DFT results

As measured, AuSn (P63/mmc) has a = 4.323, c = 5.523 Å (NiAs (B8) type, powder, X-ray diffraction). Within MS2, δ-AuSn in P63/mmc is found to have a cell parameter a of 4.368 Å and a c of 5.535 Å.

Pb2V2O11Se2 in No. 2 was studied in SCAN, where its cell parameter a equals 6.838 Å, its lattice parameter b equals 7.173 Å, its c equals 9.840 Å, its α equals 96.64 deg, its angle between the a and c axes equals 93.44 deg and its unit cell angle ∠(a, b) equals 95.56 deg.

Experimentally, InP (F-43m) has a = 5.869 Å (cubic). Within revPBE+D3, zinc-blende InP in F-43m is found to have a cell parameter a of 5.871 Å.

Experimentally, Ca (Fm-3m) has a = 5.57 Å (α, fcc, electrolytic). fcc calcium in No. 225 was studied in vdW-DF-cx, where its cell parameter a equals 5.467 Å.